Task: estimate the PBEsol ΔSCF on r2SCAN+rVV10 geometries result for an N atom (in C4H12N, which has no bond to the surface; bonded to 2 H and 2 C; donating 2 H bonds to O) of reacted HNEt2 (turned into C4H12N (with H from the slab, with no bond to the surface)) on SiO₂ (amorphous, 4.1 surface OH per nm²) (coverage = 0.69/nm2) (remark: not checked against measurements; one small patch, and a learned potential made the glass; the surface is metastable, as it has a lower form; other products may be lower).
Answer: core-level N 1s binding-energy shift (relative to N bonded to H and 2 C in gaseous HNEt2) 2.58 eV